Crystal & Case & Functional & Cg–Mn–O angle (Cg = Cp ring centroid) [deg] \\
\hline
gaseous MnCp(CO)2(OH2)⁺ & doublet, cation of: aquadicarbonyl(cyclopentadienyl)manganese & ωB97X-D3(BJ) & 126 \\